In-Ga-Zn oxide (amorphous, 2:1:2 metal atomic ratio), O atom (bonded to 2 In and 1 Zn; to 2 In, 1 Ga and 1 Zn without the defect; 2.93 Å from the defect) at an O vacancy (charge 0; the missing O was bonded to 2 Ga and 1 Zn; nearest metals Ga at 1.3 Å, Zn at 1.9 Å, Ga at 2.7 Å, Zn at 2.8 Å and In at 3.4 Å) by r²SCAN (remark: such values missed their lab check; a learned potential made the glass; includes a lasting rearrangement of the glass) -> ¹⁷O C_Q 4.85 MHz, EFG asymmetry parameter η 0.37
baddeleyite (zirconium dioxide), O-site Cl paired with Zr-site Ge (Cl(O)–Ge(Zr)), charge -1, on the O site with 3 Zr at 2.05 to 2.16 Å, atom: Zr with 6 O at 2.07 to 2.22 Å and 1 Cl at 2.40 Å, 2.4 Å from the defect by r²SCAN -> ground-state Bader charge of Zr 2.58 e, change in Zr Bader charge relative to the perfect crystal -0.09 e